trigonal Nb6FeSn2 [P31m], neutral Sn_Nb center (14-fold site), 27-atom cell / r²SCAN / maximum host-atom displacement 0.182 Å
orthorhombic Sr4MoAlO8 [Cmmm], neutral Va_O center (next to 1 Al), 28-atom cell / r²SCAN / maximum host-atom displacement 0.301 Å
tetragonal Ta2Mo3 [I4/mmm], neutral Va_Mo center (14-fold site), 25-atom cell / r²SCAN / maximum host-atom displacement 0.052 Å
tetragonal Au5Ag [P4/mmm], neutral N_i center, 24-atom cell / r²SCAN / maximum host-atom displacement 0.167 Å
Ba2Ga7Sn [P-4m2], neutral Ga interstitial, 30-atom cell / r²SCAN / maximum host-atom displacement 0.823 Å
tetragonal ScFeSi [P4/nmm], neutral Sc_i center, 24-atom cell / r²SCAN / maximum host-atom displacement 0.311 Å
Sc8Te [P-62m], neutral B interstitial, 27-atom cell / r²SCAN / maximum host-atom displacement 0.129 Å
BaCuCrTe3 [P21/m], neutral Te interstitial, 24-atom cell / r²SCAN / maximum host-atom displacement 0.572 Å
tetragonal Zr5TaSi4 [P4/m], neutral Si_i center, 30-atom cell / r²SCAN / maximum host-atom displacement 0.467 Å
Ba4SrAu2O8 [I4/mmm], neutral Sr interstitial, 30-atom cell / r²SCAN / maximum host-atom displacement 0.667 Å
triclinic Rb4CuSi2O7 [P-1], neutral O_i center, 28-atom cell / HSE06 / maximum host-atom displacement 0.845 Å
HfSeTe [C2/m], neutral H interstitial, 36-atom cell / r2SCAN+D3(BJ) / maximum host-atom displacement 0.135 Å
zinc-blende ZnPo, neutral F_i center, 32-atom cell / r²SCAN / maximum host-atom displacement 0.432 Å
triclinic TlSnCl3 (thallium trichlorostannate) [P-1], neutral Kr_i center, 30-atom cell / r2SCAN+rVV10 / maximum host-atom displacement 1.768 Å
tetragonal La2Pt3InGa4 [P-4m2], neutral Pt_i center, 30-atom cell / r²SCAN / maximum host-atom displacement 0.465 Å
Cs2SnCl6 [P-3m1], neutral Cs interstitial, 27-atom cell / HSE06 / maximum host-atom displacement 2.454 Å
monoclinic SrAg4Ge2 [P2/m], neutral O_i center, 28-atom cell / r²SCAN / maximum host-atom displacement 0.205 Å
Hf2AlN [R-3m], neutral Al interstitial, 28-atom cell / r²SCAN / maximum host-atom displacement 0.577 Å
monoclinic Si2C3 [Cm], neutral Va_C center (site 3 of 6), 50-atom cell / r²SCAN / maximum host-atom displacement 0.333 Å
trigonal ordered Hg0.5Zn0.5Se0.5Te0.5 [P3m1], neutral Te_i center, 32-atom cell / r²SCAN / maximum host-atom displacement 0.609 Å
rhombohedral AgSb3 [R-3m], neutral N_i center, 52-atom cell / r²SCAN / maximum host-atom displacement 1.270 Å
BaCuSi [P4/nmm], neutral H interstitial, 24-atom cell / r²SCAN / maximum host-atom displacement 0.144 Å
tetragonal Sr2As [I4/mmm], neutral Va_Sr center (9-fold site), 30-atom cell / r²SCAN / maximum host-atom displacement 0.344 Å
In7Sn2 [P-31m], neutral In interstitial, 27-atom cell / PBEsol / maximum host-atom displacement 1.076 Å
tetragonal La2H5 [I4_1/amd], neutral C_i center, 28-atom cell / r²SCAN / maximum host-atom displacement 0.283 Å
rhombohedral ordered InP0.875Sb0.125 [R3m], neutral Cu_i center, 48-atom cell / r²SCAN / maximum host-atom displacement 0.106 Å
trigonal Na2BeGeAs2 [P3m1], neutral Ge_i center, 54-atom cell / r²SCAN / maximum host-atom displacement 0.349 Å
orthorhombic MoPO4 [Cmcm], neutral Mo_i center, 48-atom cell / r²SCAN (remark: not the ground state; doubtful) / maximum host-atom displacement 0.476 Å
BaSi2 [P4332], neutral N interstitial, 24-atom cell / r²SCAN / maximum host-atom displacement 0.274 Å
Zn3Al2Sn3N8 [Pm], neutral Zn interstitial, 32-atom cell / r²SCAN / maximum host-atom displacement 2.834 Å
BaSrZn2 [P4/mmm], neutral Ba interstitial, 32-atom cell / r²SCAN / maximum host-atom displacement 3.790 Å
monoclinic Si4CGe3 [C2], neutral C_i center, 64-atom cell / r²SCAN / maximum host-atom displacement 0.683 Å